Computed values

DFT-r2SCAN predicts that Ba2NbIrO6 (Fm-3m) (remark: doubtful) has a CBM effective mass of 0.38 m_e. DFT-PBEsol predicts that YInHf2O7 (Imma) (on the lattice of YInIr2O7) has a bulk modulus K of 254 GPa. MS0 gives MgYRh2Sn2 (P-3m1) an electronic DOS in a window of about ±0.2 eV centered on the Fermi energy of 0.441 states/eV per atom. PBEsol+D3(BJ) predicts that Na5InF8 (I-4) has a theoretical Eg of 4.4 eV.